ordered Sn0.125Si0.875 in P-4m2
functional: GGA-PBE
bulk modulus: 79 GPa

TaRuO4 in P21/c
functional: MACE-MPA-0 (machine-learned potential)
bulk modulus: 250 GPa